Si(111), with one H on each top Si atom, etch step (*Si)3SiBr + Br2(g) → (*Si)2SiBr2 + *SiBr (Br2 breaking the Si-Si back bond), 1.15 nm² cell
functional: r2SCAN+rVV10
remark: its k-points omit Γ, so the gap may be too wide
highest occupied level of the slab relative to the vacuum level before reaction: -5.25 eV
energy of the lowest unoccupied state of the initial slab, referenced to vacuum: -3.82 eV

hydroxylated (101) face of α-cristobalite (SiO2) bearing 4.9 Q³ silanols per nm², etch step (*O)3SiH + HF(g) + H2O(g) → (*O)2SiHF + *OH + H2O(g) (HF breaking the Si-O back bond, with H2O as the proton's relay), periodic slab with a lateral area of 1.63 nm²
functional: r2SCAN+rVV10
highest occupied eigenvalue of the reacted slab, referenced to the vacuum level, with no gas-phase products present: -7.89 eV
lowest unoccupied energy level of the slab relative to vacuum after the reaction step and removal of any gaseous product: -1.34 eV
shift in the out-of-plane dipole per cell relative to the pre-step surface (positive toward vacuum, after reaction and loss of any volatile product): 0.04 e Å